Relaxed structures from a DFT study of atomic Cl adsorbed on Co/Si-terminated CoSi(100) precovered with 13.7 Si per nm²

They can include metastable forms and reference structures, such as a clean host or a free molecule. Learned potentials proposed many of the starting structures, and made any amorphous part.

A slab (ClCo48Si64), relaxed in rev-vdW-DF2 with the first 48 atoms held:
113
Lattice="12.4992 0 0 -3.1248 9.3744 0 0 0 25" pbc="T T F"
Co 0 2.219 6
Co 6.25 2.219 6
Co 3.125 5.344 6
Co 9.374 5.344 6
Co 0 8.469 6
Co 6.25 8.469 6
Si 0.983 0 6.055
Si 7.232 0 6.055
Si 4.107 3.125 6.055
Si 10.357 3.125 6.055
Si 0.983 6.25 6.055
Si 7.232 6.25 6.055
Si 4.687 0.58 6.874
Si 10.937 0.58 6.874
Co 2.468 1.562 6.929
Co 8.718 1.562 6.929
Si 1.562 3.704 6.874
Si 7.812 3.704 6.874
Co -0.657 4.687 6.929
Co 5.593 4.687 6.929
Si -1.562 6.829 6.874
Si 4.687 6.829 6.874
Co 2.468 7.812 6.929
Co 8.718 7.812 6.929
Co 4.687 2.468 8.21
Co 10.937 2.468 8.21
Co 1.562 5.593 8.21
Co 7.812 5.593 8.21
Co -1.562 8.718 8.21
Co 4.687 8.718 8.21
Si 0.58 1.562 8.264
Si 6.829 1.562 8.264
Si 3.704 4.687 8.264
Si 9.954 4.687 8.264
Si 0.58 7.812 8.264
Si 6.829 7.812 8.264
Co 5.344 0 9.139
Co 11.594 0 9.139
Si 3.125 0.983 9.084
Si 9.374 0.983 9.084
Co 2.219 3.125 9.139
Co 8.469 3.125 9.139
Si 0 4.107 9.084
Si 6.25 4.107 9.084
Co -0.906 6.25 9.139
Co 5.344 6.25 9.139
Si 3.125 7.232 9.084
Si 9.374 7.232 9.084
Co 0.012 2.221 10.406
Co 6.261 2.214 10.411
Co 3.119 5.335 10.431
Co 9.384 5.337 10.421
Co -0.005 8.462 10.43
Co 6.241 8.46 10.431
Si 0.984 0.014 10.509
Si 7.235 0.009 10.511
Si 4.118 3.12 10.478
Si 10.363 3.134 10.485
Si 0.978 6.243 10.486
Si 7.235 6.246 10.469
Si 4.694 0.587 11.27
Si 10.94 0.589 11.267
Si 1.557 3.688 11.298
Si 7.805 3.683 11.298
Co -0.649 4.703 11.348
Co 5.61 4.698 11.327
Si 4.68 6.846 11.302
Si -1.572 6.855 11.295
Co 2.49 7.802 11.31
Co 8.733 7.801 11.308
Co 2.453 1.575 11.365
Co 8.692 1.576 11.382
Co 4.723 2.466 12.62
Co 10.966 2.464 12.596
Co 7.837 5.513 12.619
Si 3.74 4.62 12.666
Co 1.529 5.505 12.653
Si 0.607 7.762 12.733
Si 6.836 7.763 12.734
Co -1.535 8.769 12.724
Co 4.715 8.753 12.736
Si 9.997 4.643 12.757
Si 0.603 1.607 12.862
Si 6.845 1.59 12.865
Co 2.219 9.273 13.444
Co 8.473 9.267 13.424
Si 3.238 0.911 13.458
Si 9.489 0.921 13.467
Si 6.209 4.079 13.538
Co -0.96 6.295 13.499
Co 5.272 6.266 13.536
Si 9.33 7.136 13.459
Si 3.079 7.178 13.463
Si -0.019 4.071 13.582
Co 2.283 3.1 13.687
Co 8.453 3.118 13.721
Si 2.76 5.226 14.834
Si 8.363 5.226 14.917
Si -0.857 7.91 15.139
Si 0.46 0.108 15.204
Si 5.438 7.814 15.218
Si 3.585 9.342 15.235
Si 7.385 9.265 15.515
Si 9.699 2.17 15.639
Si 3.52 2.306 15.557
Si -1.854 5.75 15.621
Si 1.122 9.321 15.555
Si 7.386 2.228 15.657
Si 1.192 2.348 15.703
Si 6.079 5.535 15.682
Si -0.869 3.584 15.782
Si 5.457 3.414 16.448
Cl 5.289 3.165 18.526

A slab (ClCo48Si64), relaxed in rev-vdW-DF2 with the first 48 atoms held:
113
Lattice="12.4992 0 0 -3.1248 9.3744 0 0 0 25" pbc="T T F"
Co 0 2.219 6
Co 6.25 2.219 6
Co 3.125 5.344 6
Co 9.374 5.344 6
Co 0 8.469 6
Co 6.25 8.469 6
Si 0.983 0 6.055
Si 7.232 0 6.055
Si 4.107 3.125 6.055
Si 10.357 3.125 6.055
Si 0.983 6.25 6.055
Si 7.232 6.25 6.055
Si 4.687 0.58 6.874
Si 10.937 0.58 6.874
Co 2.468 1.562 6.929
Co 8.718 1.562 6.929
Si 1.562 3.704 6.874
Si 7.812 3.704 6.874
Co -0.657 4.687 6.929
Co 5.593 4.687 6.929
Si -1.562 6.829 6.874
Si 4.687 6.829 6.874
Co 2.468 7.812 6.929
Co 8.718 7.812 6.929
Co 4.687 2.468 8.21
Co 10.937 2.468 8.21
Co 1.562 5.593 8.21
Co 7.812 5.593 8.21
Co -1.562 8.718 8.21
Co 4.687 8.718 8.21
Si 0.58 1.562 8.264
Si 6.829 1.562 8.264
Si 3.704 4.687 8.264
Si 9.954 4.687 8.264
Si 0.58 7.812 8.264
Si 6.829 7.812 8.264
Co 5.344 0 9.139
Co 11.594 0 9.139
Si 3.125 0.983 9.084
Si 9.374 0.983 9.084
Co 2.219 3.125 9.139
Co 8.469 3.125 9.139
Si 0 4.107 9.084
Si 6.25 4.107 9.084
Co -0.906 6.25 9.139
Co 5.344 6.25 9.139
Si 3.125 7.232 9.084
Si 9.374 7.232 9.084
Co 0.014 2.231 10.406
Co 6.266 2.219 10.407
Co 3.123 5.332 10.44
Co 9.373 5.336 10.439
Co 0.002 8.455 10.427
Co 6.242 8.455 10.432
Si 0.988 0.021 10.485
Si 7.238 0.01 10.505
Si 4.119 3.124 10.473
Si 10.363 3.141 10.479
Si 0.984 6.237 10.485
Si 7.231 6.241 10.479
Si 4.691 0.578 11.262
Si 10.942 0.587 11.259
Si 1.561 3.688 11.301
Si 7.807 3.682 11.3
Si 4.685 6.844 11.298
Si -1.577 6.854 11.3
Co 2.502 7.802 11.309
Co 8.732 7.804 11.307
Co 2.446 1.573 11.359
Co 8.693 1.574 11.375
Co -0.654 4.723 11.378
Co 5.61 4.697 11.356
Co 4.717 2.445 12.582
Co 10.958 2.458 12.571
Si 3.732 4.604 12.691
Si 9.983 4.643 12.736
Co 1.516 5.491 12.669
Co 7.805 5.489 12.666
Si 0.616 7.734 12.709
Si 6.845 7.752 12.724
Co 4.722 8.743 12.736
Co -1.529 8.756 12.671
Si 0.594 1.597 12.842
Si 6.85 1.586 12.848
Co 2.219 9.275 13.439
Co 8.479 9.271 13.431
Si 3.231 0.909 13.454
Si 9.489 0.916 13.453
Co 5.283 6.272 13.548
Si 9.319 7.15 13.463
Si 3.082 7.17 13.461
Si -0.025 4.037 13.599
Si 6.18 4.029 13.591
Co -0.992 6.323 13.592
Co 2.262 3.076 13.694
Co 8.483 3.099 13.718
Si 2.707 5.224 14.841
Si 8.34 5.205 14.922
Si -0.826 8.132 14.946
Si 5.423 7.879 15.156
Si 3.58 9.368 15.218
Si 0.402 0.135 15.271
Si 7.377 9.265 15.524
Si 9.713 2.153 15.63
Si 3.465 2.273 15.608
Si 10.591 5.686 15.612
Si 1.143 9.358 15.573
Si 7.419 2.22 15.68
Si 1.159 2.374 15.718
Si -0.884 3.563 15.787
Si 6.137 5.695 15.793
Si 5.457 3.502 15.921
Cl -1.951 6.577 17.552

A slab (ClCo48Si64), relaxed in rev-vdW-DF2 with the first 48 atoms held:
113
Lattice="12.4992 0 0 -3.1248 9.3744 0 0 0 25" pbc="T T F"
Co 0 2.219 6
Co 6.25 2.219 6
Co 3.125 5.344 6
Co 9.374 5.344 6
Co 0 8.469 6
Co 6.25 8.469 6
Si 0.983 0 6.055
Si 7.232 0 6.055
Si 4.107 3.125 6.055
Si 10.357 3.125 6.055
Si 0.983 6.25 6.055
Si 7.232 6.25 6.055
Si 4.687 0.58 6.874
Si 10.937 0.58 6.874
Co 2.468 1.562 6.929
Co 8.718 1.562 6.929
Si 1.562 3.704 6.874
Si 7.812 3.704 6.874
Co -0.657 4.687 6.929
Co 5.593 4.687 6.929
Si -1.562 6.829 6.874
Si 4.687 6.829 6.874
Co 2.468 7.812 6.929
Co 8.718 7.812 6.929
Co 4.687 2.468 8.21
Co 10.937 2.468 8.21
Co 1.562 5.593 8.21
Co 7.812 5.593 8.21
Co -1.562 8.718 8.21
Co 4.687 8.718 8.21
Si 0.58 1.562 8.264
Si 6.829 1.562 8.264
Si 3.704 4.687 8.264
Si 9.954 4.687 8.264
Si 0.58 7.812 8.264
Si 6.829 7.812 8.264
Co 5.344 0 9.139
Co 11.594 0 9.139
Si 3.125 0.983 9.084
Si 9.374 0.983 9.084
Co 2.219 3.125 9.139
Co 8.469 3.125 9.139
Si 0 4.107 9.084
Si 6.25 4.107 9.084
Co -0.906 6.25 9.139
Co 5.344 6.25 9.139
Si 3.125 7.232 9.084
Si 9.374 7.232 9.084
Co -0.014 2.208 10.437
Co 6.269 2.213 10.41
Co 3.131 5.33 10.423
Co 9.379 5.335 10.421
Co -0.01 8.466 10.426
Co 6.248 8.473 10.428
Si 0.975 0.008 10.507
Si 7.242 0.015 10.504
Si 4.122 3.115 10.47
Si 10.36 3.108 10.512
Si 0.983 6.252 10.466
Si 7.234 6.255 10.465
Si 4.689 0.584 11.261
Si 10.931 0.593 11.331
Si 1.56 3.687 11.283
Si 7.811 3.68 11.298
Co -0.649 4.689 11.326
Co 5.612 4.691 11.336
Si -1.572 6.849 11.284
Si 4.678 6.839 11.287
Co 2.48 7.809 11.297
Co 8.73 7.802 11.327
Co 2.448 1.567 11.354
Co 8.735 1.567 11.401
Co 4.713 2.444 12.597
Co 1.56 5.54 12.598
Co 7.81 5.534 12.609
Si 3.743 4.606 12.66
Si 9.992 4.661 12.73
Si 0.607 7.775 12.737
Si 6.824 7.767 12.727
Co 4.705 8.719 12.685
Co -1.537 8.754 12.718
Si 0.61 1.587 12.821
Si 6.847 1.575 12.805
Co 10.983 2.487 12.781
Co 2.216 9.283 13.439
Si 3.225 0.909 13.463
Si 0.058 4.146 13.52
Si 6.206 4.051 13.546
Co -0.936 6.27 13.468
Co 5.272 6.252 13.52
Si 9.348 7.105 13.479
Si 3.083 7.193 13.455
Co 8.474 9.234 13.485
Si 9.418 0.968 13.596
Co 8.427 3.158 13.628
Co 2.247 3.106 13.652
Si 2.827 5.239 14.819
Si 8.326 5.202 14.896
Si 0.706 0.009 15.031
Si 11.169 3.109 15.219
Si -0.77 7.689 15.236
Si 5.357 7.797 15.176
Si 3.559 9.363 15.253
Si -1.803 5.482 15.521
Si 7.294 9.147 15.471
Si 1.133 9.27 15.549
Si 3.382 2.229 15.631
Si 7.636 2.169 15.587
Si 1.036 2.337 15.574
Si 6.071 5.582 15.75
Si 5.516 3.326 15.811
Si 9.755 1.755 16.56
Cl 10.174 1.98 18.596

A slab (ClCo48Si64), relaxed in rev-vdW-DF2 with the first 48 atoms held:
113
Lattice="12.4992 0 0 -3.1248 9.3744 0 0 0 25" pbc="T T F"
Co 0 2.219 6
Co 6.25 2.219 6
Co 3.125 5.344 6
Co 9.374 5.344 6
Co 0 8.469 6
Co 6.25 8.469 6
Si 0.983 0 6.055
Si 7.232 0 6.055
Si 4.107 3.125 6.055
Si 10.357 3.125 6.055
Si 0.983 6.25 6.055
Si 7.232 6.25 6.055
Si 4.687 0.58 6.874
Si 10.937 0.58 6.874
Co 2.468 1.562 6.929
Co 8.718 1.562 6.929
Si 1.562 3.704 6.874
Si 7.812 3.704 6.874
Co -0.657 4.687 6.929
Co 5.593 4.687 6.929
Si -1.562 6.829 6.874
Si 4.687 6.829 6.874
Co 2.468 7.812 6.929
Co 8.718 7.812 6.929
Co 4.687 2.468 8.21
Co 10.937 2.468 8.21
Co 1.562 5.593 8.21
Co 7.812 5.593 8.21
Co -1.562 8.718 8.21
Co 4.687 8.718 8.21
Si 0.58 1.562 8.264
Si 6.829 1.562 8.264
Si 3.704 4.687 8.264
Si 9.954 4.687 8.264
Si 0.58 7.812 8.264
Si 6.829 7.812 8.264
Co 5.344 0 9.139
Co 11.594 0 9.139
Si 3.125 0.983 9.084
Si 9.374 0.983 9.084
Co 2.219 3.125 9.139
Co 8.469 3.125 9.139
Si 0 4.107 9.084
Si 6.25 4.107 9.084
Co -0.906 6.25 9.139
Co 5.344 6.25 9.139
Si 3.125 7.232 9.084
Si 9.374 7.232 9.084
Co 0.009 2.214 10.413
Co 6.265 2.219 10.406
Co 3.127 5.336 10.434
Co 9.37 5.335 10.439
Co -0.005 8.46 10.429
Co 6.245 8.456 10.436
Si 0.988 0.011 10.499
Si 7.236 0.009 10.5
Si 4.122 3.127 10.469
Si 10.362 3.132 10.483
Si 0.981 6.246 10.483
Si 7.232 6.242 10.485
Si 4.698 0.585 11.26
Si 10.95 0.574 11.282
Co 2.456 1.581 11.348
Si 1.563 3.696 11.287
Si 7.802 3.685 11.302
Co -0.651 4.702 11.348
Si 4.685 6.842 11.295
Si -1.571 6.852 11.292
Co 2.494 7.808 11.311
Co 8.736 7.803 11.327
Co 8.689 1.578 11.354
Co 5.611 4.694 11.352
Co 4.716 2.455 12.582
Co 10.963 2.454 12.602
Co 1.526 5.504 12.643
Si 3.736 4.617 12.682
Co 7.802 5.486 12.675
Si 6.846 7.742 12.734
Si 0.606 7.763 12.734
Co 4.727 8.734 12.725
Co -1.521 8.781 12.707
Si 0.589 1.615 12.786
Si 9.994 4.633 12.751
Si 6.844 1.586 12.857
Si 3.233 0.917 13.44
Si 9.444 0.937 13.398
Co 2.212 9.285 13.444
Co -0.952 6.284 13.497
Co 5.267 6.272 13.546
Si 9.347 7.123 13.467
Si 3.069 7.186 13.463
Co 8.468 9.237 13.521
Si 6.175 4.03 13.611
Si -0.012 4.066 13.576
Co 2.271 3.091 13.673
Co 8.473 3.106 13.733
Si 2.725 5.23 14.827
Si 8.39 5.222 14.931
Si 0.772 0.117 14.956
Si 5.36 7.906 15.135
Si -0.751 7.796 15.206
Si 6.635 0.001 15.295
Si 7.334 9.195 15.486
Si 9.704 2.111 15.618
Si 3.503 2.285 15.58
Si -1.832 5.71 15.632
Si 1.141 9.319 15.568
Si 7.406 2.223 15.684
Si 1.204 2.349 15.7
Si -0.879 3.526 15.744
Si 6.153 5.715 15.737
Si 5.476 3.526 15.991
Cl 8.18 8.757 17.405
